Computed values

HSE06 on r²SCAN geometries predicts that an O atom (bonded to 4 Zn at 1.95 to 2.01 Å) in amorphous In-Ga-Zn oxide (In:Ga:Zn = 1:3:6) (defect-free, quenched sample 1) (remark: such values missed their lab check; a learned potential made the glass) has a quadrupole coupling C_Q of ¹⁷O of 1.65 MHz.

RPBE on rescaled r²SCAN geometries predicts that a free-standing 1.16 nm diameter [110] nanowire of RhSi in P213 (54 atoms per repeat, as Rh27Si27, 300 K, current along the wire) (remark: not checked against measurements) has a ballistic conductance of 2.47 G₀, a ballistic conductance per cross-sectional area of 0.179 ×10¹⁵ S/m², a ratio to the bulk's ballistic conductance per area of 1.72 and a ratio to the bulk's conductivity (at the same constant relaxation time) of 0.762.

PBEsol predicts that O solute atom at the Σ9 (221) symmetric tilt grain boundary about the [1-10] axis in body-centred cubic Mo (Γ = 1/0.89 atoms/nm²) (remark: only its sign in r2SCAN was checked against measurements) has a Rice-Wang change in the work of separation per solute atom (negative if embrittling) (solute at its most stable site on either fracture surface) of -1.13 eV.

ωB97M-V//ωB97X-D3(BJ) predicts that anion dissociation (TeO$_2$F⁻ → TeO$_2$ + F⁻, gas phase) (remark: not checked against measurements) has a dissociation energy at 0 K of 3.57 eV.

RPBE-D3//r²SCAN+rVV10 gives H2O2 adsorbed on amorphous Si3N4 with 4.3 NH2 and 4.3 NH per nm² (coverage 0.86 per nm², intact) (remark: not checked against measurements; one small patch, and a learned potential made the glass; the surface is metastable, as it has a lower form) an adsorption energy (negative if bound) of -0.93 eV.

optB88-vdW//rev-vdW-DF2 predicts that CH$_3$C(CH$_2$)CH$_2$(a) → CH$_3$C(CH)CH$_2$(a) + H(a) on the Al-terminated (110) face of Al$_3$Ta (remark: the same calculation in rev-vdW-DF2 missed its lab check) has an activation barrier from the adsorbed reactant of 1.47 eV.

r²SCAN+rVV10 predicts that the reaction Si-O + H2O → Si-OH + H-O of one molecule with one Si-O bond in standard-density a-SiO$_2$ network prepared by the bond-switch technique (at the top of the barrier, for one 1.62 Å bond picked for a low TS, first shell of attacked Si: 4 O, of leaving O: 2 Si, angle at that O: 122°) (remark: the glass is a bond-switching model; the attacked bond doesn't fully break) has a Bader charge of the attacked Si of 3.27 e, a Bader charge of the leaving O of -1.56 e, a Bader charge of the molecule's O of -1.41 e and a Bader charge of the transferred H of 0.68 e.

a collision-limit estimate on ωB97M-V//PBE0-D3(BJ) with Lindemann falloff predicts that the gas-phase reaction HfI4 → HfI3 + I (remark: not checked against measurements) has a log10 of an upper bound on the rate constant in s⁻¹ (300 °C, in 100 Pa of N2) of -14.1.

PBEsol (partly with r²SCAN force constants) + T-matrix predicts that oxygen vacancies in IGZO in R3m (ordered approximation, O position with 1 Ga + 3 In in the first coordination shell, net defect charge +2) (remark: not checked against measurements; the defect's scattering is probably a little low; a weak resonance can come from the cell's size; the real, disordered material conducts heat much less well; a lower structure may have been missed; this charge state may not be the stable one) has a resonant phonon-scattering frequency of 2.2 THz.

r2SCAN predicts that the coincidence interface of tetragonal MoSi2(110) with Ta-terminated WC-type TaN(0001) (4:9 coincidence cell, rotation angle 0.1°, TaN strained by 2.8% and 2.5%) (remark: an idealized interface) has a shortest Mo-N distance across the interface of 3.85 Å, a shortest Mo-Ta distance across the interface of 2.56 Å, a shortest Si-N distance across the interface of 3.72 Å and a shortest Si-Ta distance across the interface of 2.53 Å.

TASK gives an O vacancy with added N near the interface of amorphous Al2O3 on amorphous InGaZn4O7 (0.1 Å into the amorphous Al2O3 from interface 1) (remark: one site in one model; the glass itself may hold the carrier; includes a wider rearrangement of the stack; the same calculation in HSE06 missed its lab check) a transition level above valence band of amorphous InGaZn4O7 (+2/+1) of 0.61 eV and a transition level above valence band of amorphous InGaZn4O7 (+2/-1) of 0.63 eV.

r²SCAN-D4/SMD//B3LYP-D4 predicts that the attack of H$_3$PO$_4$(aq) that breaks the Si–N bond of Si(NHSiH$_3$)$_3$-NH$_2$ (a cluster representing silicon nitride) (3 additional explicit water molecules, 1 M etchant, associative mechanism) (remark: this method missed its lab check) has a Gibbs energy of the reactant complex relative to the separated reactants (25 °C) of -10.4 kJ/mol, a Gibbs energy of the first transition state relative to the separated reactants (Si-O forms, 25 °C) of 16.5 kJ/mol, a Gibbs energy of the first intermediate relative to the separated reactants (adduct, 25 °C) of -27.5 kJ/mol, a Gibbs energy of the second transition state relative to the separated reactants (H transfer, 25 °C) of -27.5 kJ/mol, a Gibbs energy of the second intermediate relative to the separated reactants (adduct, 25 °C) of -31.6 kJ/mol and a Gibbs energy of the third transition state relative to the separated reactants (Si-N breaks, 25 °C) of -8.3 kJ/mol.

LDA gives rock-salt MgO with 4 Be for Mg in 16 formula units (one quasi-random cell, (001) film clamped to the lattice of NbN, space group P1) (remark: not checked against measurements; the rock-salt cell is far from its ideal form) a calculated band gap of 4.5 eV.

rev-vdW-DF2 predicts that TiCpCl2 adsorbed on N/Ti-terminated TiN(100) has a shortest bond from adsorbate Ti to surface N of 2.05 Å, a shortest bond from adsorbate Ti to surface Ti of 3.00 Å, a shortest bond from adsorbate Cl to surface Ti of 2.49 Å, a longest Ti-C bond length within the adsorbate of 2.40 Å, a longest C-C bond length within the adsorbate of 1.44 Å and a Ti-Cl bond length within the adsorbate of 2.37 Å.

r²SCAN+rVV10 gives the etch step (*Si)2(*SiBr)SiBr + HBr(g) → (*Si)(*SiBr)SiBr2 + *SiH (HBr breaking the Si-Si back bond) on Si(100) 2×1 with both atoms of every dimer bearing one Br (in-plane supercell area: 1.18 nm2) (remark: not checked against measurements) an adsorption energy before reaction (negative if bound) of -0.21 eV and a reaction energy (from the separated reactants to the product, at the best site found) of 0.54 eV.

r²SCAN+rVV10//rev-vdW-DF2 predicts that the CH$_3$N(CH)CHCN(CH$_3$)CH$_3$ + O → CH$_3$N(CH)CHCN(CH$_2$)CH$_3$ + OH reaction with all species adsorbed on Co(0001) (remark: not checked against measurements; its magnetic state may differ from rev-vdW-DF2's) has a reaction energy (each species adsorbed separately) of 0.03 eV.